Calculated properties

DFT-HSE06 gives a platinum substitutional on aluminum (Pt$_{\mathrm{Al}}$) in α-Al$_{2}$O$_{3}$ (in its lowest form at each charge) (remark: the supercell may bias an open shell's anisotropy; not checked against measurements) a slope of the formation energy with tensile biaxial strain in the (001) plane (charge -1, Fermi level at the valence band top) of -412 meV/% and a slope of the formation energy with tensile strain under uniaxial stress along [100] (charge -1, Fermi level at the valence band top) of -144 meV/%.
DFT-r2SCAN predicts that an indium substitutional on hafnium adjacent to a nitrogen substitutional on oxygen (In$_{\mathrm{Hf}}$–N$_{\mathrm{O}}$) in monoclinic HfO$_{2}$ (in its lowest form at each charge) (remark: the supercell may bias an open shell's anisotropy; not checked against measurements) has a slope of the formation energy with tensile biaxial strain in the (001) plane (charge +3, Fermi level at the valence band top) of -58 meV/% and a slope of the formation energy with tensile strain under uniaxial stress along [100] (charge +3, Fermi level at the valence band top) of -40 meV/%.